First-principles data

1. Ba2Cu3AgO4 (C2/m): r²SCAN+rVV10 (remark: doubtful: it includes the strain energy of another functional's geometry) ΔH_mix relative to BaAg2O2 (I41/amd) and BaCu2O2 (I41/amd) -3.261 meV atom⁻¹